First-principles data

crystal & space group & functional & magnetic moment per atom [Bohr magnetons per atom] \\
\hline
Ba5Ru2O10 & P63/mmc, hexagonal & DFT-r2SCAN & 0.0 \\
LiH2AsO4 & C2/c, monoclinic & r2SCAN+D4 & 0.0 \\
Ba5LaTh25P32 & P2/m, monoclinic & DFT-r2SCAN & 0.0 \\
Ba9Ni4Sn5O27 & Cm, monoclinic & DFT-r2SCAN & 0.0 \\
Zr2Au3Al4 & Cmce, orthorhombic & DFT-r2SCAN & 0.0 \\
Cr3Ti2WO16 & P-1, triclinic & r2SCAN+rVV10 & 0.0 \\
Tl6La4TiTa4O21 & P4/m, tetragonal & DFT-r2SCAN & 0.0 \\
BaSr16Zn7W8O48 & P-1, triclinic & DFT-r2SCAN & 0.0 \\